DFT results

We ran RPBE on rescaled rev-vdW-DF2 geometries on F diffusion into the Si/Ti-terminated Ti5Si3(0001) surface (the most weakly bound atom of an adsorbed layer of 10.4 F atoms/nm² (5 per cell), with the others left on the surface, from its most stable site on the surface to that up to 2.15 Å deep) (remark: not checked against measurements; metastable, as a structure with one of the layer's atoms under the surface lies lower) and found that its overall electronic energy barrier (w/o ZPVE) is 0.92 eV.

When an ordered monolayer of the sulfonic acid C12H26O3S (R-SO3H → RSO3* + H*, R = dodecyl, H* on a surface anion) on bare rutile GeO2(110) (2.8 molecules per nm², 1 per cell) is calculated with rev-vdW-DF2 (remark: this kind of calculation missed its lab check; sensitive to the slab's thickness; such tilts were far too large), the angle between the chain axis and the surface normal is 58 deg.

When a single Al adatom on Cu(110) under 3% of biaxial tension is calculated with transition-state theory on RPBE with r2SCAN+rVV10's prefactor (remark: not checked against measurements; the adatom is metastable, as it's lower once it enters or rearranges the surface; only a scale, as the barrier is under 3 kT), the site-to-site jump frequency per path along the easiest direction at 400 °C is 1.9e+11 s⁻¹.

When Mg migration by the vacancy mechanism in ZrN (space group Fm-3m) (on Zr's site, paired with a vacancy of Zr) is calculated with optB86b-vdW on r2SCAN geometries (remark: not checked against measurements; activation energies built on it missed their lab check), the migration barrier in all three dimensions is 4.18 eV and the highest saddle-point energy for solute jumps, relative to the most stable solute–vacancy pair is 2.30 eV.